First-principles data

At the r²SCAN level, rhombohedral Ba$_4$Cu$_5$Ag in No. 160 shows a shear modulus μ of 10 GPa and an E of 26 GPa.

According to r2SCAN+rVV10, monoclinic VTaBeBi2O9 in Cm has a shear modulus μ of 53 GPa and an E of 143 GPa.

At the r²SCAN level, tetragonal PtCu in No. 123 shows a shear modulus μ of 65 GPa and an E of 177 GPa.

At the r²SCAN level, Cu2MgSiSe4 in Pmn21 shows a shear modulus μ of 26 GPa and an E of 68 GPa.

At the r2SCAN+rVV10 level, monoclinic La$_2$GaN$_3$ in No. 15 shows a shear modulus μ of 67 GPa and an E of 173 GPa.

At the r2SCAN+rVV10 level, antiperovskite Sr$_3$SnO in No. 221 shows a shear modulus μ of 42 GPa and an E of 98 GPa.

At the r²SCAN level, trigonal Co$_3$Ni$_4$ZnGa$_4$ in No. 156 shows a shear modulus μ of 62 GPa and an E of 166 GPa.

According to r²SCAN, monoclinic KNiCr$_4$S$_8$ in No. 12 has a shear modulus μ of 31 GPa and an E of 80 GPa.

At the r2SCAN+U+rVV10 level, monoclinic NaNi$_2$AlO$_6$ in No. 10 shows a shear modulus μ of 48 GPa and an E of 118 GPa.

According to GGA-PBEsol, Pd3As2Se4 in Pbca has a shear modulus μ of 33 GPa and an E of 90 GPa.

At the r2SCAN+rVV10 level, tetragonal ordered Ga$_{0.5}$Al$_{0.5}$Sb in No. 115 shows a shear modulus μ of 33 GPa and an E of 84 GPa.

According to r²SCAN, monoclinic LiCa$_7$Mg$_{16}$F$_{48}$ in No. 5 has a shear modulus μ of 32 GPa and an E of 83 GPa.